gaseous AsOI, name: iodooxoarsenic by B2GP-PLYP-D3(BJ)//ωB97X-D3(BJ) (remark: not checked against measurements; probably a little low, as the bonds to iodine come out too short) → vertical electron affinity 1.57 eV, anion vertical detachment energy 1.98 eV
methylated a-SiO2 slab modeling SiOCH, bearing 2.8 Si-CH3 groups and 1.4 OH groups per nm², reaction O-H* + Mo(NtBu)2(NMe2)2 → O-Mo(NtBu)2(NMe2)* + HNMe2 (Mo(NtBu)2(NMe2)2 = bis(tert-butylimido)bis(dimethylamido)molybdenum), 1.45 nm² cell by r²SCAN+rVV10 (remark: not checked against measurements; one patch of a glass that a learned potential made; the slab may have a lower form) → reaction energy (from the separated reactants to the adsorbed products) -1.80 eV, reaction energy (from the separated reactants to the separated products) -0.93 eV, desorption energy of the gaseous product 0.86 eV
interstitial O atom beneath the Mo3Si(110) surface with Si termination, 1.5 O atoms/nm², most stable site up to 2.15 Å deep by r²SCAN+rVV10 on rescaled rev-vdW-DF2 geometries (remark: the same calculation in rev-vdW-DF2 missed its lab check on pure metals) → absorption energy (O taken from gaseous H2O minus H2, negative if exothermic) 2.48 eV, energy relative to O on the surface 3.12 eV
2H-molybdenum(IV) selenide (No. 194), silicon at an interstitial site (Si_i) by DD-RSH-CAM (remark: a lower state may be missing; this method missed its lab check) → highest stable charge 2 e
aqueous cleavage of the Si-O bond of Si(OH)F2-OSiH3 (a cluster model of SiO2) by water (helped by acetic acid), 3 further explicit waters, etchant at 1 mol/L, associative path by LC-ωPBE-D3(BJ)/SMD//B3LYP-D4 (remark: this method missed its lab check; the change with temperature is unreliable) → log10 of the Eyring rate per bond in s⁻¹ (80 °C, 1 mol/L of etchant) 5.7
monoclinic hafnium dioxide (No. 14), nickel at an interstitial site (Ni_i), charge +2, no free-carrier scattering, 1e20 defects/cm³, averaged over directions by r²SCAN + T-matrix and Boltzmann transport (remark: this method missed its lab check on dopants that give free carriers; the defect's scattering is probably a little low; the host's anharmonic force constants fit less well than usual) → lattice thermal conductivity at 300 K (free paths limited by boundaries to 20 nm) 4.77 W/(m K), lattice thermal conductivity at 300 K (free paths limited by boundaries to 100 nm) 7.25 W/(m K), lattice thermal conductivity at 300 K (free paths limited by boundaries to 1000 nm) 10.0 W/(m K)
amorphous InGaZnO4 of low density (4.75 g/cm³), O atom (bonded to 1 In, 1 Ga and 2 Zn; 2.73 Å from the defect) at an O vacancy holding one H (charge +1; as H on metal; the missing O was bonded to 1 In, 2 Ga and 1 Zn; nearest metals Ga at 1.9 Å, Ga at 2.2 Å, In at 2.3 Å, Zn at 2.5 Å and Ga at 3.0 Å) by r2SCAN (remark: such values missed their lab check; a learned potential made the glass) → quadrupole coupling C_Q of ¹⁷O -2.04 MHz, field-gradient asymmetry η 0.56
aqueous [Mn(C2H2N3)(H2O)5]⁺, octahedral, sextet, ligand bound by 1 ring N; ligand, in any protonation state: 1,2,4-triazole by B3LYP-D4/C-PCM with no outer waters → highest harmonic wavenumber 3832 cm-1
amorphous Al2O3 with 7.2 OH/nm², reaction Mo(MeCp)(CO)2(NO) → Mo(MeCp)(CO)(NO)* + CO (Mo(MeCp)(CO)2(NO) = dicarbonyl(methylcyclopentadienyl)(nitrosyl)molybdenum) at a full inhibitor layer of aniline (bound by aniline + OH* → C6H6N* + H2O; 4.5 per nm²), 1.11 nm² cell, gas at 10 Pa by transition-state theory on ωB97M-V//r²SCAN+rVV10 (remark: not checked against measurements; a structure isn't fully relaxed; a surface atom is drawn up, over an unknown barrier; from a constrained structure, not a true saddle; one patch of a glass that a learned potential made; the final products' energy is unknown; the slab has a lower form; with estimated vibrations) → log10 of the net rate per site in s⁻¹, ignoring competing reactions (150 °C) -70.2, log10 of the net rate per site in s⁻¹, ignoring competing reactions (250 °C) -57.3, log10 of the net rate per site in s⁻¹, ignoring competing reactions (350 °C) -48.5
aqueous [ScF4(H2O)2]⁻, octahedral, singlet by ωB97M-V/SMD//B3LYP-D4 with no outer waters → lowest Wiberg bond order from Sc to F 0.53, highest Wiberg bond order from Sc to F 0.59, Wiberg bond order from Sc to water 0.24
beta-trisilicon tetranitride, yttrium replacing silicon (Y_Si), charge -1, atom: N with 2 Si at 1.65 Å and 1 Y at 2.10 Å, 2.1 Å from the defect by r²SCAN ΔSCF (remark: such values missed their lab check) → core-level N 1s binding-energy shift (relative to the same site in the perfect crystal) -2.10 eV, core-level N 1s binding-energy shift (relative to the mean over N's sites in the perfect crystal) -2.00 eV, initial-state part of the N 1s shift (relative to the same site in the perfect crystal) -2.00 eV, final-state (screening) part of the N 1s shift (relative to the same site in the perfect crystal) -0.10 eV
single Cd atom on freestanding graphene containing a 21.8° tilt grain boundary composed of 5-7 rings, at the transition state for passing through by r²SCAN+rVV10 → distance from the sheet's mid-plane 0.05 Å, Bader charge of Cd 0.90 e, Hirshfeld moment of Cd 0.00 μB, net spin moment 0 μB, shortest Cd-C distance 1.98 Å, deformation energy of the sheet 11.68 eV
H adatom on a bare rutile-TiO2(110) slab, coverage 0.87 per nm² by r²SCAN+rVV10 (remark: a self-trapped state could be lower; the gap nearly closes, so it's sensitive to the cell and method) → deformation energy of the surface 1.34 eV, interaction energy of the deformed adsorbate and surface -3.98 eV, nonlocal dispersion term of the adsorption energy -0.04 eV, zero-point energy change on adsorption 0.28 eV, highest harmonic wavenumber of the adsorbate 3753 cm-1
amorphous In-Ga-Zn-O (In:Ga:Zn = 1:3:6), O atom (bonded to 1 In, 1 Ga and 1 Zn; 1.61 Å from the defect) at interstitial H (charge +1; as a hydroxyl; nearest metals Ga at 2.4 Å, In at 2.6 Å, In at 2.6 Å, Zn at 2.7 Å and Zn at 2.9 Å) by LAK on r²SCAN geometries (remark: such values missed their lab check; a learned potential made the glass) → quadrupole coupling C_Q of ¹⁷O -4.59 MHz
orthorhombic Rh2Si (No. 62), silicon vacancy defect (Vac_Si) by RPBE + transition-state theory with r²SCAN vibrations (remark: the same calculation in r2SCAN missed its lab check on diffusion in compounds; a lower path may exist) → log10 of the defect's own diffusion coefficient in cm²/s at 300 °C (along b) -24.5
gas-phase reaction TaF5 → TaF4 + F by rev-vdW-DF2//PBE0-D3(BJ) → reaction enthalpy at 298 K 603.1 kJ/mol
amorphous In-Ga-Zn-O (In:Ga:Zn = 3:1:1), Ga atom (bonded to 5 O at 1.81 to 2.02 Å), defect-free, quenched sample 1 by r²SCAN with semicore states (remark: such values missed their lab check; a learned potential made the glass) → quadrupole coupling C_Q of ⁷¹Ga 13.8 MHz
bond cleavage in gaseous SbHBr2⁻ yielding SbBr2⁻ and a neutral H atom by ωB97M-V//ωB97X-D3(BJ) (remark: not checked against measurements; a ground state's spin is unsure) → dissociation energy at 0 K 2.57 eV
gallium(III) arsenide, carbon at an interstitial site (C_i), charge 0, spin 1, about Cs symmetry, nucleus: As with 1 C at 1.84 Å and 2 Ga at 2.41 Å, 1.84 Å from the atom with the most spin by HSE06 (remark: the isotropic part lacks core polarization; in a test radical the isotropic part was over 25% off the all-electron value) → principal ⁷⁵As hyperfine value (smallest in size) -83.0 MHz, principal ⁷⁵As hyperfine value (middle in size) -99.8 MHz, principal ⁷⁵As hyperfine value (largest in size) 230 MHz
amorphous In-Ga-Zn-O (In:Ga:Zn = 1:3:2), O atom (bonded to 3 In and 1 Zn; 3.88 Å from the defect) at an O vacancy holding one H (charge -1; as H on metal; the missing O was bonded to 1 In, 1 Ga and 2 Zn; nearest metals Zn at 1.4 Å, Ga at 1.6 Å, Zn at 2.3 Å, In at 2.4 Å and Ga at 3.4 Å) by r2SCAN (remark: not checked against measurements; a learned potential made the glass; it may ionize in a larger cell; metals trap two of the electrons, and in HSE06 such forms are almost never as stable as charge +1; without the cell's charged background, about 0.2 eV higher per unit of positive charge; with the core hole its sign may differ) → initial-state O 1s binding-energy shift (relative to its element's mean in the defect-free film) 0.04 eV, initial-state O 1s binding-energy shift (relative to the same atom without the defect) -0.06 eV
gaseous RhCp(CNMe)⁺, doublet, cation of: (cyclopentadienyl)(methyl isocyanide)rhodium by ωB97X-D3(BJ) → zero-point energy 3.620 eV
reaction tmm* → CH2C(CH)CH2* + H* on Si-terminated tetragonal WSi2(112), tmm: trimethylenemethane by RPBE//rev-vdW-DF2 → activation barrier from the adsorbed reactant 1.46 eV
NH2/H-terminated Si(100)-(2×1) (one of each per dimer, all NH2 on the same side of the dimer row), butanethiol adsorbed, 1.18 nm² cell, gas at 10 Pa by transition-state theory on optB88-vdW//r²SCAN+rVV10 (remark: not checked against measurements) → log10 of the equilibrium fractional coverage by the intact molecule, ignoring reactions (250 °C) -6.9
4H-carborundum (No. 186), sulfur replacing carbon neighboring nitrogen replacing carbon (S_C–N_C), 4H polytype, charge +1, Cs symmetry, atom: the defect's N, with 4 Si as neighbours by r2SCAN → on-site force constant (stiffest axis, with all other atoms held) 24.1 eV/Å², on-site force constant (middle axis, with all other atoms held) 19.5 eV/Å², on-site force constant (softest axis, with all other atoms held) 9.48 eV/Å²
Co at the Σ9 (111)/(-1-15)[1-10] asymmetric tilt grain boundary in fcc Cu, substituting for Cu, 1.0 solute atoms per nm² by PBEsol + Landauer transport (remark: the same calculation in r2SCAN missed its lab check on pure metals' clean boundaries; a lower structure may exist; the solute hardly binds there; the solute's site lies off the boundary plane; what a magnetic solute adds depends strongly on the functional; may not be converged) → specific resistance of one spin channel alone (spin up) 0.315 fΩ m², specific resistance of one spin channel alone (spin down) 0.678 fΩ m²
wurtzite CdS (P63mc), interstitial Ti by DD-RSH-CAM (remark: a lower state may be missing; this method missed its lab check on levels) → zero phonon line (electron capture at charge +3) 1.88 eV, relaxation energy (electron capture at charge +3) 0.47 eV, mean phonon energy (electron capture at charge +3) 32 meV, lower bound on the Huang Rhys factor (electron capture at charge +3) 14.6, classical barrier to nonradiative capture (electron capture at charge +3) 1.05 eV, emission peak if radiative (electron capture at charge +3) 1.41 eV
Ag at the Σ17 (530)[001] symmetrical tilt grain boundary in body-centred cubic Mo, substituting for Mo 3.0 Å from the boundary plane, one solute atom per 0.87 nm² by r2SCAN (remark: this method missed its lab check) → segregation energy from a substitutional site in bulk Mo (negative if bound) -0.75 eV
oxygen vacancy in amorphous mixed Ga–Zn oxide, metal ratio Ga:Zn = 1:2, 156-atom sample no. 1, Fermi level at the conduction band minimum, against ½O2 by DD-PBE0 (remark: a learned potential made the glass; not checked against measurements) → formation energy at the most stable site (charge +2) 4.00 eV, formation energy at the most stable site (charge 0) 2.84 eV
O in an interstitial position at the (211) twin GB of C11b MoSi2, one solute atom per 0.85 nm² by r2SCAN (remark: not checked against measurements) → Rice-Wang change in the work of separation per solute atom (negative if embrittling) (solute left where the cleavage finds it) -1.90 eV, change in the work of separation per area (solute left where the cleavage finds it) -0.36 J/m², free-surface segregation energy from an interstitial site in bulk MoSi2 (negative if bound) (solute left where the cleavage finds it) -4.12 eV
gas-phase dissociative electron attachment e⁻ + CF2=C=CF2 → C3F3⁻ + F, parent molecule: tetrafluoroallene by B2GP-PLYP-D3(BJ)//ωB97X-D3(BJ) (remark: not checked against measurements) → thermochemical threshold energy at 0 K 2.95 eV
interstitial oxygen in amorphous indium zinc oxide (In:Zn = 2:1), at a site where it rests at charge 0 as a peroxide ion, with O bonded to In at 2.22 Å, In at 2.25 Å, and O bonded to In at 2.22 Å, In at 2.31 Å, Zn at 2.40 Å by HISS (remark: a learned potential made the glass; not checked against measurements, and a related check on crystals missed; a single hole may be bound too weakly; one site in one model) → transition level below conduction band (0/-1) 0.56 eV, transition level below conduction band (-1/-2) 1.62 eV, transition level above valence band (0/-1) 2.31 eV, transition level above valence band (-1/-2) 1.25 eV
single Ir atom on bicrystalline freestanding monolayer h-BN, 21.8° tilt boundary, 5-7 ring structure with N-N bonds by RPBE on r²SCAN+rVV10 geometries (remark: the same calculation in r2SCAN+rVV10 missed its lab check) → binding energy (at its deepest site, against the free atom, positive if bound) 2.04 eV, energy relative to an adatom on the pristine sheet (at its deepest site) -1.81 eV